MACE-MPA-0 (machine-learned potential) predicts that neutral V_Ge in Ge₃N₈Si₃ [P6̄] (42-atom cell, from the pure elements) has a defect formation enthalpy ΔHf of 8.9 eV.
DFT-PBEsol gives a neutral O vacancy (site 1 of 3) in TiO2 [C2221] (36-atom cell, O-rich) (remark: doubtful: it includes the strain energy of another functional's geometry) a defect formation enthalpy ΔHf of 6.3 eV.
PBE+D3(BJ) gives neutral V_Se (site 1 of 4) in Mo₃Se₈W [P6̄m2] (36-atom cell, from the pure elements) a defect formation enthalpy ΔHf of 3.2 eV.
DFT-PBE gives neutral V_Hg in Cr3Si-type HgTi₃ (32-atom cell, Ti-rich) a defect formation enthalpy ΔHf of 2.9 eV.